DFT results

r²SCAN with hybrid band edges gives the GaN/a-Nb0.6Si0.4O1.4N0.6 interface (remark: a learned potential made the glass) a hole barrier of 0.351 eV.
r²SCAN with HSE06 band edges predicts that a-HfO2 with a TaSi overlayer (remark: a learned potential made the glass; doubtful) has a hole barrier of 3.864 eV.
r²SCAN with hybrid band edges predicts that the Si(001)/a-LaScO3 interface (remark: a learned potential made the glass; this method failed its lab check) has a hole barrier of 2.34 eV and a photoemission threshold of 3.00 eV. As measured, the interface of Si with LaScO3 has a valence band offset of 2.5 eV (Si's edge is the higher, film, internal photoemission).
r²SCAN with HSE06 band edges predicts that a-HfO2 with a largely disordered TiZn overlayer, with 4.5 O/nm² at the interface (remark: a learned potential made the glass; doubtful) has a hole barrier of 4.066 eV.
r²SCAN with HSE06 band edges predicts that a-HfO2 with a crystalline Mo3Ta overlayer, with 2 O/nm² at the interface (remark: a learned potential made the glass; doubtful) has a hole barrier of 4.033 eV.
r²SCAN with hybrid band edges predicts that the GaN/a-Zr0.7Ta0.3O2.15 interface (remark: a learned potential made the glass) has a hole barrier of 1.031 eV.
r²SCAN with HSE06 band edges predicts that a-Al2O3 with a largely disordered Tl3Zr overlayer, with 7 O/nm² at the interface (remark: a learned potential made the glass; doubtful) has a hole barrier of 3.766 eV.
r²SCAN with hybrid band edges gives amorphous Si0.9Ho0.1O1.95 on GaN (remark: a learned potential made the glass; 4f levels left out) a hole barrier of 2.001 eV.
r²SCAN with hybrid band edges predicts that the GaN/a-Al0.6P0.4O1.9 interface (remark: a learned potential made the glass) has a hole barrier of 1.639 eV.
r²SCAN with hybrid band edges gives amorphous Ti0.7Hf0.3O1.71N0.19 on 4H-SiC (remark: a learned potential made the glass) a hole barrier of 1.55 eV.
r²SCAN with HSE06 band edges predicts that a-HfSiO4 with a SnTi overlayer (remark: a learned potential made the glass; doubtful) has a hole barrier of 4.639 eV.
r²SCAN with HSE06 band edges predicts that a-ZrO2 with a CdMo overlayer (remark: a learned potential made the glass; doubtful) has a hole barrier of 4.066 eV.
r²SCAN with hybrid band edges gives the 4H-SiC/a-Mg0.6Ca0.4O interface (remark: a learned potential made the glass) a hole barrier of 2.737 eV.
r²SCAN with HSE06 band edges gives a-ZrO2 with a largely disordered PbW overlayer, with 2 O/nm² at the interface (remark: a learned potential made the glass; doubtful) a hole barrier of 3.713 eV.
r²SCAN with HSE06 band edges predicts that a-HfO2 with a crystalline Mo3Os overlayer, with 4.5 O/nm² at the interface (remark: a learned potential made the glass; doubtful) has a hole barrier of 3.452 eV.
r²SCAN with HSE06 band edges predicts that a-ZrO2 with a crystalline Hf3Al overlayer, with 2 O/nm² at the interface (remark: a learned potential made the glass; doubtful) has a hole barrier of 4.295 eV.
r²SCAN+rVV10 with HSE06 band edges predicts that the 1L-PbI2/Mo(111) interface (remark: this method failed a lab check: a barrier's change between two contacts, against spectra) has a hole barrier of 2.849 eV.
r²SCAN with HSE06 band edges predicts that largely disordered RuZr on amorphous HfO2 with 2 O/nm² between them (remark: a learned potential made the glass; doubtful) has a hole barrier of 4.22 eV.
r²SCAN with HSE06 band edges gives Cd3Sn on amorphous SiO2 (remark: a learned potential made the glass; doubtful) a hole barrier of 5.139 eV.
r²SCAN with HSE06 band edges predicts that a-ZrO2 with a crystalline W3Ru overlayer, with 2 O/nm² at the interface (remark: a learned potential made the glass; doubtful) has a hole barrier of 3.663 eV.
r²SCAN with HSE06 band edges gives largely disordered Al3Y on amorphous HfSiO4 with 4.5 O/nm² between them (remark: a learned potential made the glass; doubtful) a hole barrier of 5.213 eV.
r²SCAN with hybrid band edges gives the GaN/a-Zr0.8Sr0.2O1.1N0.47 interface (remark: a learned potential made the glass) a hole barrier of -0.367 eV.
r²SCAN with hybrid band edges predicts that the GaN/a-Sc0.6Ta0.4O1.9 interface (remark: a learned potential made the glass) has a hole barrier of 1.05 eV.
r²SCAN+rVV10 with HSE06 band edges gives a film of CaF2-type NiSi2(110) on orthorhombic Bi2SiO5(100) (remark: this method failed a lab check: a barrier's change between two metals on one substrate) a hole barrier of 2.99 eV.